Computed values

Calculations on Ag₄SO in P4̄3m, No. 215 with PBE yield a lattice parameter a of 5.110 Å, a theoretical density of 5.966 g/cm³, a mean nearest-neighbour (NN) spacing of 2.136 Å and an avg. distance from Ag to its 2 NNs of 2.213 Å.